compound & symmetry & case & functional & result \\
\hline
MoRu3Ge4 & R3 & - & PBEsol & near-Fermi-level density of states (DOS, window half-width ≈ 0.4 eV) 0.638 states/eV per atom; alloy formation enthalpy from the P213 parent compounds RuGe and MoGe 20.08 meV/atom \\
Ga$_2$Ni$_5$Pt & I4/mmm & V$_{Ni}^{0}$ center (next to 4 Ga and 8 Ni), 32-atom cell, from the pure elements & MACE-MPA-0 (machine-learned potential) & formation energy E$_f$ 1.1 eV \\